We ran r²SCAN+rVV10 on one He atom on free-standing monolayer 1H-MoS2 with O in place of one S of the upper face (at the transition state for passing through) and found that its strain energy of the sheet is 1.23 eV, its total spin magnetic moment is 0.00 μ_B, its largest opposing on-site moment, absolute value inside the PAW augmentation sphere is 0.64 μ_B and its maximum atomic magnetic moment, absolute value integrated over the PAW sphere is 0.67 μ_B. When lone strontium atom on a free-standing one-layer 1T-PtS2 membrane with two S vacancies, one in each face and as near each other as possible (at the transition state for crossing the sheet) is calculated with r²SCAN+rVV10, the distortion energy of the sheet is 3.97 eV. When one Cs atom on free-standing monolayer h-BN with a 21.8° tilt boundary of pentagons and heptagons, with N-N bonds (at the transition state for passing through) is calculated with r²SCAN+rVV10, the distortion energy of the sheet is 10.71 eV.